DFT results

Formula, Space group, Case, Functional, Quasiparticle renormalization factor Z at EF from G₀W₀ on top of r²SCAN, G0W0 band narrowing at the Fermi level (r2SCAN starting point) [%], r2SCAN+G0W0 occupied QP bandwidth [eV]
LiCoP, Pnma, start: r²SCAN, G₀W₀@r2SCAN, 0.62, 12, 6.90